Computed values

Within RPBE on rescaled r2SCAN geometries, a pair of substitutional copper (replacing aluminum) and interstitial oxygen atoms in cubic Al (Fm-3m) (supercell of 108 sites, pair distance 3.33 Å, 2 shared host neighbours, O with 4 neighbouring Al) (remark: not checked against measurements; takes r2SCAN's k-mesh correction, which is too large for this functional; may not be converged with the k-mesh) is found to have a binding energy (positive for attraction) of 0.034 eV. Within HSE06 on r2SCAN geometries, an O atom (bonded to 2 Ga and 1 Zn; 3.32 Å from the defect) at interstitial H (charge +1; as a hydroxyl; nearest metals Zn at 2.3 Å, In at 2.5 Å, Zn at 2.6 Å, Ga at 2.6 Å and Zn at 2.8 Å) in amorphous InGaZnO4 (a-InGaZnO4) (remark: such values missed their lab check; a learned potential made the glass) is found to have a ¹⁷O QCC (C_Q) of 5.64 MHz.